Computed values

compound; space group; theory; remark; formation energy referenced to the C2 phases of Cu2ZnSiS2Se2 and Cu2CdSiS2Se2 [meV atom⁻¹]
Cu4ZnCdSi2S4Se4; P1; AM05; doubtful: it includes the strain energy of another functional's geometry; 4.404